BaCa₂I₄Br₂ (space group C2, monoclinic) by DFT (LDA) (remark: doubtful: it includes the strain energy of another functional's geometry) → energy of formation -2.11 eV/atom